DFT results

## copper (111) surface, bare before adsorption, with 4.6 × 10¹⁴ H atoms/cm² adsorbed, simulation cell with a 0.66 nm² cross-section parallel to the surface
r2SCAN+rVV10 results
remark: from a provisional projection
mean ICOHP of the intact back bonds to Cu before the modification (surface Cu bonded to 1 H of the added atoms): -0.86 eV
mean ICOHP of the intact back bonds to Cu after the modification (surface Cu bonded to 1 H of the added atoms): -0.80 eV